Relaxed structures from a DFT study of the reaction O-SnMe(NMe2)2* + H2O → O-SnMe(NMe2)(OH)* + HNMe2 (co-reactant's ligand exchange; following O-H* + SnMe(NMe2)3 → O-SnMe(NMe2)2* + HNMe2; the grafted Sn is bonded to one O and one OH of the surface) on hydroxylated rutile SnO2(110), with 4.7 terminal OH and 4.7 bridging OH per nm²

They can include metastable forms and reference structures, such as a clean host or a free molecule. Learned potentials proposed many of the starting structures, and made any amorphous part.

A slab (C3H33NO109Sn49), relaxed in r2SCAN+rVV10 with the first 90 atoms held:
195
Lattice="11.7086 0 0 4.0184 10.9974 0 0 0 32.5" pbc="T T F"
H 0.828 0.143 6.004
H 3.453 1.976 6.006
H 6.062 3.806 6
H 8.692 5.643 6.003
H 11.317 7.475 6.007
H 13.927 9.304 6.001
O 2.922 1.295 6.444
O 5.537 3.125 6.444
O 8.164 4.962 6.444
O 10.786 6.794 6.445
O 13.402 8.622 6.445
O 4.319 10.459 6.444
H 6.565 1.755 6.693
H 9.187 3.588 6.692
H 11.807 5.422 6.694
H 2.718 7.256 6.695
H 5.341 9.089 6.694
H 7.963 10.921 6.693
O 7.095 1.01 7.107
O 9.716 2.843 7.107
O 12.337 4.676 7.109
O 3.249 6.51 7.108
O 5.871 8.343 7.108
O 8.492 10.176 7.108
O 9.669 0.12 8.24
O 12.29 1.953 8.241
O 3.202 3.786 8.242
O 5.824 5.619 8.24
O 8.445 7.452 8.241
O 11.066 9.284 8.242
Sn 2.659 1.777 8.392
Sn 5.279 3.61 8.392
Sn 7.901 5.443 8.391
Sn 10.522 7.275 8.392
Sn 13.143 9.109 8.392
Sn 4.056 10.942 8.392
Sn 8.5 1.793 8.464
Sn 11.122 3.626 8.466
Sn 2.034 5.459 8.466
Sn 4.655 7.292 8.465
Sn 7.277 9.125 8.466
Sn 9.898 10.958 8.466
O 4.719 1.633 8.638
O 7.339 3.466 8.635
O 9.961 5.299 8.638
O 12.582 7.132 8.639
O 3.494 8.965 8.635
O 6.116 10.798 8.637
O 7.262 0.776 9.745
O 9.883 2.609 9.745
O 12.504 4.442 9.746
O 3.417 6.274 9.745
O 6.038 8.107 9.745
O 8.659 9.94 9.746
O 11.658 0.071 10.449
O 2.571 1.904 10.45
O 5.192 3.738 10.449
O 7.813 5.571 10.449
O 10.434 7.403 10.45
O 13.055 9.236 10.45
Sn 1.314 0.911 11.747
O 5.114 1.058 11.712
Sn 3.936 2.744 11.747
O 7.735 2.891 11.712
Sn 6.556 4.577 11.747
O 10.356 4.724 11.713
Sn 9.178 6.41 11.747
O 12.977 6.557 11.713
Sn 11.799 8.243 11.747
O 3.89 8.39 11.713
Sn 14.42 10.076 11.748
O 6.511 10.223 11.714
Sn 7.173 0.905 11.802
Sn 9.794 2.737 11.802
Sn 12.415 4.57 11.802
Sn 3.328 6.403 11.802
Sn 5.949 8.236 11.802
Sn 8.57 10.069 11.803
O 9.226 0.759 11.857
O 11.847 2.592 11.857
O 2.76 4.425 11.858
O 5.381 6.258 11.858
O 8.002 8.091 11.858
O 10.623 9.924 11.857
O 2.657 1.782 13.054
O 5.278 3.615 13.054
O 7.899 5.448 13.054
O 10.52 7.281 13.055
O 13.141 9.114 13.055
O 4.054 10.947 13.054
O 7.123 0.969 13.849
O 9.744 2.807 13.847
O 12.364 4.641 13.848
O 3.28 6.469 13.845
O 5.908 8.3 13.847
O 8.53 10.135 13.85
O 9.641 0.165 15.05
O 12.266 1.999 15.049
Sn 11.698 0.018 15.095
Sn 2.609 1.847 15.108
Sn 5.226 3.681 15.106
O 3.174 3.826 15.054
Sn 7.85 5.513 15.098
O 5.795 5.663 15.059
Sn 4.622 7.346 15.147
Sn 10.474 7.347 15.098
O 8.419 7.494 15.055
Sn 7.249 9.178 15.149
Sn 13.098 9.184 15.101
O 11.043 9.328 15.063
Sn 5.845 0.01 15.162
O 4.667 1.695 15.191
Sn 8.463 1.845 15.152
O 7.283 3.53 15.184
Sn 11.087 3.676 15.156
O 9.909 5.362 15.187
Sn 13.708 5.509 15.151
O 12.533 7.197 15.191
O 3.447 9.028 15.169
O 6.069 10.859 15.183
O 9.819 2.692 16.448
O 3.366 6.353 16.444
O 5.979 8.208 16.45
O 7.192 0.871 16.457
O 12.45 4.526 16.453
O 8.594 10.025 16.467
O 11.64 0.117 17.138
O 2.535 1.94 17.169
O 5.138 3.78 17.17
O 7.763 5.624 17.152
O 10.394 7.462 17.155
O 13.048 9.295 17.159
O 7.679 2.95 18.281
O 10.305 4.788 18.279
O 12.937 6.614 18.289
O 3.85 8.44 18.266
O 5.043 1.093 18.361
Sn 6.519 4.618 18.435
Sn 9.145 6.445 18.425
Sn 11.789 8.286 18.415
O 6.503 10.281 18.425
Sn 1.263 0.955 18.456
Sn 7.126 0.971 18.516
Sn 3.89 2.776 18.467
Sn 9.739 2.806 18.506
Sn 12.371 4.631 18.512
Sn 3.288 6.468 18.496
Sn 5.896 8.317 18.496
Sn 8.552 10.105 18.534
Sn 14.416 10.136 18.451
O 9.195 0.798 18.643
O 11.796 2.644 18.617
O 2.743 4.477 18.643
O 7.963 8.098 18.639
O 10.639 9.956 18.59
O 5.364 6.298 18.656
O 2.557 1.885 19.777
O 5.307 3.573 19.812
O 7.928 5.404 19.797
O 10.543 7.266 19.794
O 13.182 9.069 19.806
O 4.091 10.897 19.754
H 5.839 2.833 20.223
H 8.456 4.657 20.208
H 11.07 6.522 20.21
H 13.707 8.317 20.202
O 6.89 1.419 20.476
O 9.484 3.267 20.466
O 12.107 5.117 20.462
O 3.074 6.943 20.469
O 5.556 8.546 20.524
H 2.624 1.317 20.632
O 8.625 10.215 20.56
H 5.03 7.78 20.815
H 6.321 0.742 20.874
H 8.926 2.595 20.884
H 11.561 4.442 20.891
H 2.552 6.259 20.912
H 8.967 9.374 20.888
H 7.213 10.688 21.384
O 2.414 0.231 21.667
Sn 4.727 10.21 21.718
H 9.856 0.041 22.035
H 10.963 1.424 22.04
C 10.797 0.421 22.433
H 6.953 8.506 22.948
H 5.96 7.039 22.982
N 4.913 8.881 23.261
C 6.082 8.044 23.416
H 10.779 0.427 23.521
H 3.489 7.308 23.455
H 14.57 8.946 23.707
C 3.73 8.302 23.861
H 6.304 7.911 24.483
H 3.871 8.186 24.945

A slab (C3H33NO109Sn49), relaxed in r2SCAN+rVV10 with the first 90 atoms held:
195
Lattice="11.7086 0 0 4.0184 10.9974 0 0 0 32.5" pbc="T T F"
H 0.828 0.143 6.004
H 3.453 1.976 6.006
H 6.062 3.806 6
H 8.692 5.643 6.003
H 11.317 7.475 6.007
H 13.927 9.304 6.001
O 2.922 1.295 6.444
O 5.537 3.125 6.444
O 8.164 4.962 6.444
O 10.786 6.794 6.445
O 13.402 8.622 6.445
O 4.319 10.459 6.444
H 6.565 1.755 6.693
H 9.187 3.588 6.692
H 11.807 5.422 6.694
H 2.718 7.256 6.695
H 5.341 9.089 6.694
H 7.963 10.921 6.693
O 7.095 1.01 7.107
O 9.716 2.843 7.107
O 12.337 4.676 7.109
O 3.249 6.51 7.108
O 5.871 8.343 7.108
O 8.492 10.176 7.108
O 9.669 0.12 8.24
O 12.29 1.953 8.241
O 3.202 3.786 8.242
O 5.824 5.619 8.24
O 8.445 7.452 8.241
O 11.066 9.284 8.242
Sn 2.659 1.777 8.392
Sn 5.279 3.61 8.392
Sn 7.901 5.443 8.391
Sn 10.522 7.275 8.392
Sn 13.143 9.109 8.392
Sn 4.056 10.942 8.392
Sn 8.5 1.793 8.464
Sn 11.122 3.626 8.466
Sn 2.034 5.459 8.466
Sn 4.655 7.292 8.465
Sn 7.277 9.125 8.466
Sn 9.898 10.958 8.466
O 4.719 1.633 8.638
O 7.339 3.466 8.635
O 9.961 5.299 8.638
O 12.582 7.132 8.639
O 3.494 8.965 8.635
O 6.116 10.798 8.637
O 7.262 0.776 9.745
O 9.883 2.609 9.745
O 12.504 4.442 9.746
O 3.417 6.274 9.745
O 6.038 8.107 9.745
O 8.659 9.94 9.746
O 11.658 0.071 10.449
O 2.571 1.904 10.45
O 5.192 3.738 10.449
O 7.813 5.571 10.449
O 10.434 7.403 10.45
O 13.055 9.236 10.45
Sn 1.314 0.911 11.747
O 5.114 1.058 11.712
Sn 3.936 2.744 11.747
O 7.735 2.891 11.712
Sn 6.556 4.577 11.747
O 10.356 4.724 11.713
Sn 9.178 6.41 11.747
O 12.977 6.557 11.713
Sn 11.799 8.243 11.747
O 3.89 8.39 11.713
Sn 14.42 10.076 11.748
O 6.511 10.223 11.714
Sn 7.173 0.905 11.802
Sn 9.794 2.737 11.802
Sn 12.415 4.57 11.802
Sn 3.328 6.403 11.802
Sn 5.949 8.236 11.802
Sn 8.57 10.069 11.803
O 9.226 0.759 11.857
O 11.847 2.592 11.857
O 2.76 4.425 11.858
O 5.381 6.258 11.858
O 8.002 8.091 11.858
O 10.623 9.924 11.857
O 2.657 1.782 13.054
O 5.278 3.615 13.054
O 7.899 5.448 13.054
O 10.52 7.281 13.055
O 13.141 9.114 13.055
O 4.054 10.947 13.054
O 7.123 0.968 13.849
O 9.745 2.807 13.847
O 12.364 4.641 13.848
O 3.28 6.469 13.845
O 5.907 8.3 13.847
O 8.53 10.135 13.85
O 12.266 1.998 15.049
Sn 11.698 0.018 15.095
O 9.642 0.165 15.05
Sn 2.609 1.847 15.108
Sn 5.226 3.681 15.106
O 3.174 3.826 15.054
Sn 7.85 5.513 15.098
O 5.795 5.663 15.059
Sn 4.622 7.346 15.147
Sn 10.474 7.347 15.099
O 8.419 7.494 15.055
Sn 7.249 9.178 15.149
Sn 13.099 9.184 15.101
O 11.043 9.328 15.063
Sn 5.845 0.01 15.162
O 4.667 1.694 15.191
Sn 8.463 1.844 15.152
O 7.283 3.53 15.184
Sn 11.087 3.676 15.156
O 9.909 5.362 15.187
Sn 13.709 5.509 15.151
O 12.533 7.197 15.19
O 3.447 9.028 15.169
O 6.069 10.859 15.183
O 9.819 2.691 16.448
O 3.366 6.352 16.444
O 5.979 8.209 16.45
O 7.192 0.871 16.456
O 12.45 4.525 16.453
O 8.594 10.024 16.466
O 11.64 0.117 17.139
O 2.534 1.94 17.17
O 5.139 3.78 17.17
O 7.763 5.623 17.152
O 10.394 7.462 17.155
O 13.049 9.295 17.158
O 7.679 2.949 18.281
O 10.305 4.788 18.278
O 12.938 6.614 18.288
O 3.85 8.439 18.266
O 5.043 1.092 18.36
Sn 6.519 4.618 18.435
Sn 9.146 6.445 18.424
Sn 11.789 8.286 18.415
O 6.503 10.282 18.425
Sn 1.263 0.954 18.457
Sn 7.126 0.971 18.515
Sn 3.89 2.776 18.467
Sn 9.739 2.805 18.506
Sn 12.371 4.631 18.512
Sn 3.289 6.468 18.495
Sn 5.897 8.317 18.496
Sn 8.552 10.105 18.533
Sn 14.415 10.135 18.451
O 9.195 0.798 18.644
O 11.796 2.644 18.619
O 2.743 4.476 18.644
O 7.963 8.098 18.639
O 10.64 9.956 18.588
O 5.365 6.298 18.656
O 2.558 1.884 19.778
O 5.307 3.572 19.811
O 7.928 5.403 19.797
O 10.544 7.266 19.794
O 13.183 9.067 19.807
O 4.089 10.896 19.756
H 5.839 2.831 20.222
H 8.457 4.657 20.207
H 11.071 6.521 20.209
H 13.709 8.314 20.202
O 6.886 1.42 20.475
O 9.485 3.27 20.465
O 12.106 5.119 20.461
O 3.073 6.943 20.467
O 5.559 8.55 20.523
H 2.631 1.316 20.632
O 8.63 10.211 20.558
H 5.027 7.786 20.812
H 6.318 0.743 20.872
H 8.93 2.597 20.887
H 11.559 4.445 20.891
H 2.553 6.259 20.912
H 8.971 9.37 20.885
H 7.219 10.681 21.384
O 2.423 0.224 21.671
Sn 4.728 10.216 21.718
H 11.027 1.473 22.043
H 9.888 0.117 22.084
C 10.847 0.479 22.452
H 6.878 8.377 22.925
H 5.804 6.967 22.957
N 4.862 8.862 23.246
C 5.985 7.962 23.394
H 10.858 0.498 23.54
H 3.363 7.363 23.452
H 14.528 9.031 23.706
C 3.655 8.345 23.856
H 6.2 7.812 24.46
H 3.796 8.225 24.938

A slab (C3H33NO109Sn49), relaxed in r2SCAN+rVV10 with the first 90 atoms held:
195
Lattice="11.7086 0 0 4.0184 10.9974 0 0 0 32.5" pbc="T T F"
H 0.828 0.143 6.004
H 3.453 1.976 6.006
H 6.062 3.806 6
H 8.692 5.643 6.003
H 11.317 7.475 6.007
H 13.927 9.304 6.001
O 2.922 1.295 6.444
O 5.537 3.125 6.444
O 8.164 4.962 6.444
O 10.786 6.794 6.445
O 13.402 8.622 6.445
O 4.319 10.459 6.444
H 6.565 1.755 6.693
H 9.187 3.588 6.692
H 11.807 5.422 6.694
H 2.718 7.256 6.695
H 5.341 9.089 6.694
H 7.963 10.921 6.693
O 7.095 1.01 7.107
O 9.716 2.843 7.107
O 12.337 4.676 7.109
O 3.249 6.51 7.108
O 5.871 8.343 7.108
O 8.492 10.176 7.108
O 9.669 0.12 8.24
O 12.29 1.953 8.241
O 3.202 3.786 8.242
O 5.824 5.619 8.24
O 8.445 7.452 8.241
O 11.066 9.284 8.242
Sn 2.659 1.777 8.392
Sn 5.279 3.61 8.392
Sn 7.901 5.443 8.391
Sn 10.522 7.275 8.392
Sn 13.143 9.109 8.392
Sn 4.056 10.942 8.392
Sn 8.5 1.793 8.464
Sn 11.122 3.626 8.466
Sn 2.034 5.459 8.466
Sn 4.655 7.292 8.465
Sn 7.277 9.125 8.466
Sn 9.898 10.958 8.466
O 4.719 1.633 8.638
O 7.339 3.466 8.635
O 9.961 5.299 8.638
O 12.582 7.132 8.639
O 3.494 8.965 8.635
O 6.116 10.798 8.637
O 7.262 0.776 9.745
O 9.883 2.609 9.745
O 12.504 4.442 9.746
O 3.417 6.274 9.745
O 6.038 8.107 9.745
O 8.659 9.94 9.746
O 11.658 0.071 10.449
O 2.571 1.904 10.45
O 5.192 3.738 10.449
O 7.813 5.571 10.449
O 10.434 7.403 10.45
O 13.055 9.236 10.45
Sn 1.314 0.911 11.747
O 5.114 1.058 11.712
Sn 3.936 2.744 11.747
O 7.735 2.891 11.712
Sn 6.556 4.577 11.747
O 10.356 4.724 11.713
Sn 9.178 6.41 11.747
O 12.977 6.557 11.713
Sn 11.799 8.243 11.747
O 3.89 8.39 11.713
Sn 14.42 10.076 11.748
O 6.511 10.223 11.714
Sn 7.173 0.905 11.802
Sn 9.794 2.737 11.802
Sn 12.415 4.57 11.802
Sn 3.328 6.403 11.802
Sn 5.949 8.236 11.802
Sn 8.57 10.069 11.803
O 9.226 0.759 11.857
O 11.847 2.592 11.857
O 2.76 4.425 11.858
O 5.381 6.258 11.858
O 8.002 8.091 11.858
O 10.623 9.924 11.857
O 2.657 1.782 13.054
O 5.278 3.615 13.054
O 7.899 5.448 13.054
O 10.52 7.281 13.055
O 13.141 9.114 13.055
O 4.054 10.947 13.054
O 9.743 2.808 13.847
O 12.362 4.641 13.847
O 3.278 6.468 13.842
O 5.909 8.3 13.844
O 7.123 0.967 13.85
O 8.533 10.135 13.851
O 12.264 1.998 15.046
Sn 11.699 0.019 15.099
O 9.643 0.166 15.051
Sn 2.608 1.845 15.107
Sn 5.226 3.68 15.104
O 3.174 3.826 15.052
Sn 7.851 5.513 15.098
Sn 13.707 5.507 15.147
O 5.795 5.663 15.058
Sn 4.622 7.346 15.14
Sn 10.474 7.347 15.099
O 8.42 7.494 15.053
Sn 7.251 9.178 15.145
Sn 13.101 9.185 15.106
O 11.044 9.328 15.069
Sn 5.845 0.01 15.167
O 4.668 1.693 15.189
Sn 8.463 1.845 15.152
O 7.283 3.53 15.185
Sn 11.086 3.675 15.158
O 9.909 5.363 15.188
O 12.533 7.198 15.195
O 3.449 9.028 15.167
O 6.069 10.856 15.178
O 9.817 2.691 16.449
O 3.365 6.356 16.434
O 5.982 8.208 16.443
O 7.194 0.869 16.459
O 12.448 4.528 16.452
O 8.59 10.023 16.472
O 11.647 0.116 17.147
O 2.534 1.926 17.16
O 5.138 3.777 17.166
O 7.764 5.628 17.152
O 10.388 7.466 17.156
O 13.059 9.303 17.166
O 7.679 2.947 18.276
O 10.304 4.789 18.277
O 12.938 6.617 18.291
O 3.852 8.439 18.258
O 5.044 1.09 18.361
Sn 6.52 4.615 18.43
Sn 9.146 6.445 18.43
Sn 11.791 8.29 18.409
Sn 1.263 0.958 18.473
Sn 7.127 0.97 18.517
Sn 3.885 2.775 18.46
Sn 9.739 2.807 18.508
Sn 12.37 4.63 18.513
Sn 3.285 6.467 18.479
Sn 5.895 8.307 18.482
Sn 8.552 10.105 18.542
Sn 14.432 10.143 18.475
O 6.501 10.266 18.453
O 11.79 2.647 18.612
O 2.743 4.484 18.629
O 5.364 6.296 18.634
O 10.637 9.955 18.594
O 9.199 0.798 18.655
O 7.955 8.095 18.665
O 2.554 1.913 19.758
O 5.304 3.579 19.804
O 7.925 5.4 19.796
O 10.546 7.267 19.792
O 13.18 9.066 19.806
O 4.12 10.895 19.786
H 5.834 2.841 20.221
H 8.453 4.653 20.207
H 11.073 6.523 20.207
H 13.7 8.319 20.211
O 6.891 1.423 20.476
O 9.475 3.266 20.467
O 12.105 5.117 20.46
O 3.113 6.948 20.458
O 5.473 8.439 20.527
H 2.586 1.313 20.64
O 8.627 10.235 20.57
H 4.851 7.706 20.734
H 6.324 0.746 20.875
H 8.91 2.594 20.877
H 11.563 4.44 20.889
H 2.653 6.25 20.943
H 8.934 9.392 20.925
H 7.271 10.818 21.386
O 2.427 0.332 21.597
Sn 4.887 10.059 21.739
H 13.939 10.518 21.707
H 7.09 7.886 22.208
C 14.695 10.718 22.462
H 10.753 0.798 22.611
C 6.936 8.328 23.192
N 5.614 8.917 23.296
H 7.744 9.057 23.382
H 14.445 10.222 23.396
H 7.049 7.531 23.939
C 5.416 9.468 24.624
H 4.443 9.954 24.713
H 6.187 10.205 24.903
H 5.45 8.667 25.374

A slab (C3H33NO109Sn49), relaxed in r2SCAN+rVV10 with the first 90 atoms held:
195
Lattice="11.7086 0 0 4.0184 10.9974 0 0 0 32.5" pbc="T T F"
H 0.828 0.143 6.003
H 3.453 1.976 6.006
H 6.062 3.806 6
H 8.692 5.643 6.003
H 11.317 7.475 6.007
H 13.927 9.304 6.001
O 2.922 1.295 6.444
O 5.537 3.125 6.444
O 8.164 4.962 6.444
O 10.786 6.794 6.445
O 13.402 8.622 6.445
O 4.319 10.459 6.444
H 6.565 1.755 6.693
H 9.187 3.588 6.692
H 11.807 5.422 6.694
H 2.718 7.256 6.695
H 5.341 9.089 6.694
H 7.963 10.921 6.693
O 7.095 1.01 7.107
O 9.716 2.843 7.107
O 12.337 4.676 7.109
O 3.249 6.51 7.108
O 5.871 8.343 7.108
O 8.492 10.176 7.108
O 9.669 0.12 8.24
O 12.29 1.953 8.241
O 3.202 3.786 8.242
O 5.824 5.618 8.24
O 8.445 7.452 8.241
O 11.066 9.284 8.242
Sn 2.659 1.777 8.392
Sn 5.279 3.61 8.392
Sn 7.901 5.443 8.391
Sn 10.522 7.275 8.392
Sn 13.143 9.109 8.392
Sn 4.056 10.942 8.392
Sn 8.5 1.793 8.464
Sn 11.122 3.626 8.466
Sn 2.034 5.459 8.466
Sn 4.655 7.292 8.465
Sn 7.277 9.125 8.466
Sn 9.898 10.958 8.466
O 4.719 1.633 8.638
O 7.339 3.466 8.635
O 9.961 5.299 8.638
O 12.582 7.132 8.638
O 3.494 8.965 8.635
O 6.116 10.798 8.637
O 7.262 0.776 9.745
O 9.883 2.609 9.745
O 12.504 4.442 9.746
O 3.417 6.274 9.746
O 6.038 8.107 9.745
O 8.659 9.94 9.746
O 11.658 0.071 10.449
O 5.192 3.738 10.449
O 7.813 5.57 10.449
O 2.571 1.904 10.45
O 10.434 7.403 10.45
O 13.056 9.236 10.45
Sn 1.314 0.911 11.747
O 5.114 1.058 11.712
Sn 3.936 2.744 11.747
O 7.735 2.891 11.712
Sn 6.556 4.577 11.747
O 10.356 4.724 11.713
Sn 9.178 6.41 11.747
O 12.977 6.557 11.713
Sn 11.799 8.243 11.747
O 3.89 8.39 11.713
Sn 14.42 10.076 11.748
O 6.511 10.223 11.714
Sn 7.173 0.904 11.802
Sn 9.794 2.737 11.802
Sn 12.415 4.57 11.802
Sn 3.328 6.403 11.802
Sn 5.949 8.236 11.802
Sn 8.57 10.069 11.802
O 9.226 0.759 11.857
O 11.847 2.592 11.857
O 2.76 4.425 11.858
O 5.381 6.258 11.858
O 8.002 8.091 11.858
O 10.623 9.924 11.857
O 2.657 1.782 13.054
O 5.278 3.615 13.054
O 7.899 5.448 13.054
O 10.52 7.28 13.054
O 13.141 9.114 13.054
O 4.054 10.947 13.054
O 7.122 0.97 13.849
O 9.746 2.806 13.845
O 12.369 4.638 13.847
O 3.281 6.469 13.847
O 5.903 8.301 13.847
O 8.526 10.137 13.85
O 12.264 1.998 15.048
Sn 11.698 0.016 15.096
O 9.644 0.161 15.055
Sn 2.608 1.846 15.098
Sn 5.23 3.684 15.095
O 3.174 3.826 15.055
Sn 7.854 5.516 15.099
O 5.8 5.665 15.052
Sn 10.474 7.35 15.107
O 8.421 7.496 15.057
Sn 13.092 9.181 15.106
O 11.038 9.327 15.058
Sn 5.841 0.011 15.167
O 4.667 1.697 15.183
Sn 8.467 1.844 15.15
O 7.289 3.531 15.186
Sn 11.089 3.68 15.151
O 9.912 5.365 15.183
Sn 13.71 5.509 15.152
O 12.532 7.196 15.19
Sn 4.621 7.343 15.152
O 3.442 9.026 15.187
Sn 7.245 9.177 15.15
O 6.065 10.858 15.178
O 7.216 0.848 16.448
O 9.831 2.693 16.444
O 12.441 4.539 16.453
O 3.357 6.357 16.451
O 5.973 8.207 16.451
O 8.588 10.017 16.466
O 11.636 0.116 17.148
O 5.148 3.805 17.144
O 2.525 1.93 17.153
O 7.784 5.639 17.153
O 10.406 7.466 17.173
O 13.019 9.286 17.169
O 5.074 1.117 18.228
O 7.69 2.952 18.266
O 10.309 4.79 18.278
O 3.823 8.423 18.328
Sn 3.909 2.778 18.412
Sn 6.536 4.616 18.42
Sn 9.149 6.463 18.443
O 12.955 6.628 18.359
Sn 14.399 10.134 18.432
O 6.456 10.258 18.373
Sn 1.277 0.953 18.452
Sn 7.131 0.968 18.504
Sn 9.749 2.811 18.501
Sn 12.367 4.639 18.512
Sn 3.299 6.437 18.51
Sn 5.89 8.299 18.5
Sn 11.779 8.294 18.469
Sn 8.525 10.139 18.539
O 9.205 0.82 18.618
O 11.825 2.635 18.646
O 2.724 4.433 18.593
O 5.385 6.292 18.586
O 10.588 9.957 18.644
O 7.969 8.129 18.684
O 2.701 1.748 19.796
O 5.309 3.573 19.777
O 7.929 5.408 19.797
O 10.556 7.237 19.816
O 13.1 9.234 19.777
O 4.091 10.907 19.761
H 3.292 1.015 20.171
H 5.84 2.828 20.188
H 8.46 4.664 20.208
H 11.084 6.493 20.226
O 6.854 1.434 20.453
O 9.501 3.281 20.46
O 12.115 5.064 20.474
O 3.311 6.501 20.526
O 5.528 8.431 20.53
O 8.345 10.737 20.458
H 13.547 8.97 20.643
H 6.249 0.779 20.838
H 5.092 7.59 20.752
H 8.965 2.603 20.896
H 11.535 4.396 20.869
H 2.685 5.85 20.872
H 7.656 10.306 21.025
H 3.173 7.885 21.439
Sn 4.444 10.125 21.641
O 14.681 8.783 21.801
H 11.386 1.688 22.196
H 10.009 0.574 22.362
N 6.384 10.272 22.373
C 11.062 0.73 22.599
H 2.205 1.372 22.56
H 6.769 8.21 22.551
C 2.614 0.516 23.101
C 6.934 9.131 23.106
H 3.696 0.669 23.187
H 8.017 9.264 23.219
H 11.201 0.714 23.679
H 2.195 0.516 24.118
H 6.51 9.028 24.115

A slab (C3H33NO109Sn49), relaxed in r2SCAN+rVV10 with the first 90 atoms held:
195
Lattice="11.7086 0 0 4.0184 10.9974 0 0 0 32.5" pbc="T T F"
H 0.828 0.143 6.004
H 3.453 1.976 6.006
H 6.062 3.806 6
H 8.692 5.643 6.003
H 11.317 7.475 6.007
H 13.927 9.304 6.001
O 2.922 1.295 6.444
O 5.537 3.125 6.444
O 8.164 4.962 6.444
O 10.786 6.794 6.445
O 13.402 8.622 6.445
O 4.319 10.459 6.444
H 6.565 1.755 6.693
H 9.187 3.588 6.692
H 11.807 5.422 6.694
H 2.718 7.256 6.695
H 5.341 9.089 6.694
H 7.963 10.921 6.693
O 7.095 1.01 7.107
O 9.716 2.843 7.107
O 12.337 4.676 7.109
O 3.249 6.51 7.108
O 5.871 8.343 7.108
O 8.492 10.176 7.108
O 9.669 0.12 8.24
O 12.29 1.953 8.241
O 3.202 3.786 8.242
O 5.824 5.619 8.24
O 8.445 7.452 8.241
O 11.066 9.284 8.242
Sn 2.659 1.777 8.392
Sn 5.279 3.61 8.392
Sn 7.901 5.443 8.391
Sn 10.522 7.275 8.392
Sn 13.143 9.109 8.392
Sn 4.056 10.942 8.392
Sn 8.5 1.793 8.464
Sn 11.122 3.626 8.466
Sn 2.034 5.459 8.466
Sn 4.655 7.292 8.465
Sn 7.277 9.125 8.466
Sn 9.898 10.958 8.466
O 4.719 1.633 8.638
O 7.339 3.466 8.635
O 9.961 5.299 8.638
O 12.582 7.132 8.639
O 3.494 8.965 8.635
O 6.116 10.798 8.637
O 7.262 0.776 9.745
O 9.883 2.609 9.745
O 12.504 4.442 9.746
O 3.417 6.274 9.745
O 6.038 8.107 9.745
O 8.659 9.94 9.746
O 11.658 0.071 10.449
O 2.571 1.904 10.45
O 5.192 3.738 10.449
O 7.813 5.571 10.449
O 10.434 7.403 10.45
O 13.055 9.236 10.45
Sn 1.314 0.911 11.747
O 5.114 1.058 11.712
Sn 3.936 2.744 11.747
O 7.735 2.891 11.712
Sn 6.556 4.577 11.747
O 10.356 4.724 11.713
Sn 9.178 6.41 11.747
O 12.977 6.557 11.713
Sn 11.799 8.243 11.747
O 3.89 8.39 11.713
Sn 14.42 10.076 11.748
O 6.511 10.223 11.714
Sn 7.173 0.905 11.802
Sn 9.794 2.737 11.802
Sn 12.415 4.57 11.802
Sn 3.328 6.403 11.802
Sn 5.949 8.236 11.802
Sn 8.57 10.069 11.803
O 9.226 0.759 11.857
O 11.847 2.592 11.857
O 2.76 4.425 11.858
O 5.381 6.258 11.858
O 8.002 8.091 11.858
O 10.623 9.924 11.857
O 2.657 1.782 13.054
O 5.278 3.615 13.054
O 7.899 5.448 13.054
O 10.52 7.281 13.055
O 13.141 9.114 13.055
O 4.054 10.947 13.054
O 7.123 0.969 13.849
O 9.744 2.807 13.847
O 12.364 4.641 13.848
O 3.28 6.469 13.845
O 5.907 8.3 13.847
O 8.529 10.135 13.85
O 12.266 1.998 15.049
Sn 11.698 0.018 15.095
O 9.641 0.165 15.051
Sn 2.609 1.847 15.108
Sn 5.226 3.681 15.106
O 3.174 3.826 15.054
Sn 7.85 5.513 15.098
O 5.795 5.663 15.059
Sn 4.622 7.346 15.148
Sn 10.474 7.347 15.099
O 8.419 7.494 15.055
Sn 7.249 9.178 15.149
Sn 13.098 9.184 15.101
O 11.043 9.328 15.063
Sn 5.845 0.01 15.162
O 4.667 1.695 15.191
Sn 8.463 1.845 15.152
O 7.283 3.53 15.185
Sn 11.087 3.676 15.156
O 9.909 5.362 15.188
Sn 13.709 5.509 15.151
O 12.533 7.197 15.191
O 3.447 9.028 15.17
O 6.069 10.859 15.183
O 9.819 2.691 16.448
O 3.366 6.353 16.444
O 5.979 8.208 16.45
O 7.192 0.871 16.457
O 12.45 4.526 16.453
O 8.594 10.025 16.467
O 11.639 0.117 17.138
O 2.534 1.939 17.169
O 5.138 3.781 17.171
O 7.763 5.623 17.153
O 10.394 7.462 17.155
O 13.048 9.296 17.158
O 7.679 2.95 18.282
O 10.305 4.788 18.279
O 12.937 6.614 18.288
O 3.85 8.44 18.267
O 5.043 1.093 18.36
Sn 6.519 4.618 18.436
Sn 9.145 6.445 18.425
Sn 11.789 8.287 18.415
O 6.503 10.282 18.423
Sn 1.262 0.954 18.456
Sn 7.126 0.971 18.516
Sn 3.889 2.777 18.467
Sn 9.739 2.806 18.506
Sn 12.371 4.631 18.512
Sn 3.288 6.468 18.496
Sn 5.897 8.317 18.496
Sn 8.552 10.105 18.534
Sn 14.415 10.135 18.451
O 9.195 0.799 18.644
O 11.796 2.644 18.618
O 2.743 4.477 18.644
O 7.963 8.098 18.64
O 10.639 9.956 18.59
O 5.364 6.299 18.659
O 2.558 1.884 19.777
O 5.307 3.572 19.812
O 7.928 5.404 19.798
O 10.543 7.266 19.794
O 13.183 9.069 19.807
O 4.09 10.896 19.753
H 5.839 2.831 20.222
H 8.457 4.658 20.208
H 11.07 6.523 20.21
H 13.708 8.316 20.202
O 6.887 1.419 20.476
O 9.486 3.268 20.466
O 12.108 5.117 20.462
O 3.069 6.943 20.468
O 5.561 8.552 20.524
H 2.626 1.32 20.633
O 8.624 10.215 20.559
H 5.039 7.784 20.819
H 6.318 0.741 20.873
H 8.932 2.595 20.887
H 11.562 4.443 20.891
H 2.541 6.261 20.909
H 8.955 9.37 20.888
H 7.211 10.687 21.387
O 2.414 0.229 21.674
Sn 4.724 10.214 21.719
H 10.99 1.449 22.022
H 9.867 0.08 22.054
C 10.817 0.455 22.434
H 6.893 8.405 22.928
H 5.835 6.983 22.953
N 4.872 8.867 23.252
H 3.383 7.357 23.448
C 6.004 7.978 23.395
H 10.813 0.482 23.522
H 14.539 9.019 23.725
C 3.672 8.336 23.861
H 6.221 7.825 24.46
H 3.82 8.203 24.941
